{"compound": "Ge3C", "space_group": "P3m1", "method": "r2SCAN+rVV10", "N(E) within ~0.2 eV of EF [states/eV per atom]": 0.137}
{"compound": "Cu2NiRu", "space_group": "P4/mmm", "system": "at 6 GPa", "method": "PBE", "ρ [g/cm³]": 10.04, "mean nearest-neighbour (NN) spacing [Å]": 2.508, "average distance from the Cu site to its 14 nearest neighbors [Å]": 2.701}